Calculated properties

With a mean-field microkinetic model on optB88-vdW//rev-vdW-DF2 (worse than guessing on published processes), we obtain for thermal ALD of Mo on Mo(110) from Mo(PhEt)2, then O2, then NH3 (doses: 10 Pa for 2 s then 100 Pa for 10 s then 100 Pa for 10 s, with 5 s purges, PhEt: ethylbenzene) (remark: this model missed its lab check; the model has no sink for the precursor's carbon, so any that stays limits growth; saturation is unsure, as dense layers rebuild the surface; no growth of Mo, with solid MoO2 favoured; that may be false, as this functional puts deposition too far uphill; the lack of growth may be false, as a ligand can't leave in the model) a net areal density of Mo atoms added per cycle at 200 °C of 0.00 atoms/nm² and a net areal density of Mo atoms added per cycle at 300 °C of 0.00 atoms/nm².